Calculated properties

the reaction cyclo[CH2CH2CH2CHCHCH]* → chd* + H* on Si/Ti-terminated C54-TiSi2(131) (axes a < b < c) (chd: 1,3-cyclohexadiene) was studied in harmonic transition-state theory on RPBE//rev-vdW-DF2, where its log10 of the forward rate coefficient in s⁻¹ at 200 °C equals 7.3, its log10 of the forward rate coefficient in s⁻¹ at 300 °C equals 8.2, its log10 of the forward rate coefficient in s⁻¹ at 400 °C equals 8.9 and its log10(k_rev/s⁻¹) at 300 °C, per site at unit coverages equals 10.0.
the surface reaction cyclo[CH2CH2CH2CH2CHCH]* -> cyclo[CH2CH2CH2CHCHCH]* + H* on the (10-11) face of hexagonal MoSi2, Si-terminated was studied in harmonic transition-state theory on r²SCAN+rVV10//rev-vdW-DF2 (remark: the same calculation in rev-vdW-DF2 missed its lab check on barriers), where its log10 of the forward rate coefficient in s⁻¹ at 200 °C equals -1.9, its log10 of the forward rate coefficient in s⁻¹ at 300 °C equals 0.7, its log10 of the forward rate coefficient in s⁻¹ at 400 °C equals 2.6, its log10(k_rev/s⁻¹) at 300 °C, per site at unit coverages equals 3.9 and its log10 of the reactive sticking probability at 300 °C equals -3.5.
Within harmonic transition-state theory on r²SCAN+rVV10//rev-vdW-DF2, the reaction MoH2(EtCp)2* → MoH2(cyclo[C(CHCH3)CHCHCHCH])(EtCp)* + H* on Mo(110) precovered with 9.1 NH per nm² (1.75 nm² cell) (remark: the same calculation in rev-vdW-DF2 missed its lab check on clean surfaces' barriers; the layer rearranges into a higher form than its reference, and a lower one may exist; an adsorbate's ring lies on the surface, and has nearly left its metal; the layer has a lower arrangement that the search missed; may be too fast, as any rise to the separated fragments isn't counted) is found to have a log10 of the forward rate coefficient in s⁻¹ at 200 °C of 7.9, a log10 of the forward rate coefficient in s⁻¹ at 300 °C of 8.7 and a log10 of the forward rate coefficient in s⁻¹ at 400 °C of 9.2.
Within harmonic transition-state theory on rev-vdW-DF2, the surface reaction HCOOH(ads) → COOH(ads) + H(ads) on Rh(211) precovered with 1.7 ethylcyclopentadienyl groups per nm² (1.78 nm² cell) (remark: this method missed its lab check on clean surfaces' barriers) is found to have a log10 of the forward rate coefficient in s⁻¹ at 200 °C of 11.4, a log10 of the forward rate coefficient in s⁻¹ at 300 °C of 11.6, a log10 of the forward rate coefficient in s⁻¹ at 400 °C of 11.7 and a log10(k_rev/s⁻¹) at 300 °C, per site at unit coverages of 5.5.
Within harmonic transition-state theory on r²SCAN+rVV10//rev-vdW-DF2, the reaction ScCp2Cl* → Sc(cyclo[CCHCHCHCH])CpCl* + H* on Al/Sc-terminated Al3Sc(111) precovered with 6.9 CH3 per nm² (2.03 nm² cell) (remark: the same calculation in rev-vdW-DF2 missed its lab check on clean surfaces' barriers; the barrier may be far too high, as the path may not begin at the reactant's lowest pose; the surface itself rearranges; the layer rearranges into a higher form than its reference, and a lower one may exist; may be too fast, as any rise to the separated fragments isn't counted) is found to have a log10 of the forward rate coefficient in s⁻¹ at 200 °C of -5.8, a log10 of the forward rate coefficient in s⁻¹ at 300 °C of -2.5, a log10 of the forward rate coefficient in s⁻¹ at 400 °C of -0.2 and a log10 of the reactive sticking coefficient at 300 °C, neglecting site blocking by the layer of -13.6.
Within harmonic transition-state theory on optB88-vdW//rev-vdW-DF2, the elementary step Rh(CH2CHCH2)(CO)2* → Rh(CH2CHCH)(CO)2* + H* on the I-precovered (7.6 per nm²) Si-terminated RhSi(011) surface of MnP type, axes b < a < c (1.58 nm² cell) (remark: the same calculation in rev-vdW-DF2 missed its lab check on clean surfaces' barriers; an adsorbed state may be short-lived; the layer rearranges into a higher form than its reference, and a lower one may exist; only an estimate, as no saddle converged; may be too fast, as any rise to the separated fragments isn't counted) is found to have a log10 of the forward rate coefficient in s⁻¹ at 200 °C of -22.2, a log10 of the forward rate coefficient in s⁻¹ at 300 °C of -16.7 and a log10 of the forward rate coefficient in s⁻¹ at 400 °C of -12.8.
Within harmonic transition-state theory on optB88-vdW//rev-vdW-DF2, CH3C(C)NH2* dissociation to CH3C(C)NH* + H* at the (111) surface of platinum (remark: the same calculation in rev-vdW-DF2 missed its lab check on barriers) is found to have a log10 of the forward rate coefficient in s⁻¹ at 200 °C of 3.7, a log10 of the forward rate coefficient in s⁻¹ at 300 °C of 5.4, a log10 of the forward rate coefficient in s⁻¹ at 400 °C of 6.6 and a log10(k_rev/s⁻¹) at 300 °C, per site at unit coverages of 10.0.
OC(O)CFO* dissociation to CFC(O)O* + O* at the (100) surface of iridium was studied in harmonic transition-state theory on rev-vdW-DF2 (remark: this method missed its lab check on barriers), where its log10 of the forward rate coefficient in s⁻¹ at 200 °C equals 3.9, its log10 of the forward rate coefficient in s⁻¹ at 300 °C equals 5.3, its log10 of the forward rate coefficient in s⁻¹ at 400 °C equals 6.3 and its log10(k_rev/s⁻¹) at 300 °C, per site at unit coverages equals 2.2.
the reaction TaBr5* → TaBr4* + Br* on Si-terminated TaSi2(10-12) precovered with 11.8 Si per nm² (1.53 nm² cell) was studied in harmonic transition-state theory on r²SCAN+rVV10//rev-vdW-DF2 (remark: the same calculation in rev-vdW-DF2 missed its lab check on clean surfaces' barriers; may be too fast, as any rise to the separated fragments isn't counted), where its log10 of the forward rate coefficient in s⁻¹ at 200 °C equals 11.9, its log10 of the forward rate coefficient in s⁻¹ at 300 °C equals 12.0, its log10 of the forward rate coefficient in s⁻¹ at 400 °C equals 12.1 and its log10 of the reactive sticking probability at 300 °C equals 0.0.
the reaction CoCl2* → CoCl* + Cl* on Al/Co-terminated CoAl(110) precovered with 6.6 CH3 per nm² (0.91 nm² cell) was studied in harmonic transition-state theory on r²SCAN+rVV10//rev-vdW-DF2 (remark: the same calculation in rev-vdW-DF2 missed its lab check on clean surfaces' barriers; the energy of spin polarization is rev-vdW-DF2's; the layer rearranges into a higher form than its reference, and a lower one may exist; the slab's lower magnetic state isn't used; may be off by tenths of an eV, from the treatment of spin), where its log10 of the forward rate coefficient in s⁻¹ at 200 °C equals 5.3, its log10 of the forward rate coefficient in s⁻¹ at 300 °C equals 6.6 and its log10 of the forward rate coefficient in s⁻¹ at 400 °C equals 7.5.
the surface reaction SiBrCl2(a) → SiBrCl(a) + Cl(a) on the Si termination of HfSi(210) (unit cell axes b < c < a) was studied in harmonic transition-state theory on optB88-vdW//rev-vdW-DF2 (remark: the same calculation in rev-vdW-DF2 missed its lab check on barriers), where its log10 of the forward rate coefficient in s⁻¹ at 200 °C equals 11.9, its log10 of the forward rate coefficient in s⁻¹ at 300 °C equals 12.0, its log10 of the forward rate coefficient in s⁻¹ at 400 °C equals 12.1 and its log10(k_rev/s⁻¹) at 300 °C, per site at unit coverages equals 8.3.
the decomposition of surface-bound CH3CH2I to surface-bound CH3CHI and H on Ru(0001) with 5.9 coadsorbed CH3 per nm² (1.02 nm² cell) was studied in harmonic transition-state theory on optB88-vdW//rev-vdW-DF2 (remark: the same calculation in rev-vdW-DF2 missed its lab check on clean surfaces' barriers; the barrier may be too high, as the path starts above the reactants' lowest state), where its log10 of the forward rate coefficient in s⁻¹ at 200 °C equals 2.5, its log10 of the forward rate coefficient in s⁻¹ at 300 °C equals 4.2 and its log10 of the forward rate coefficient in s⁻¹ at 400 °C equals 5.4.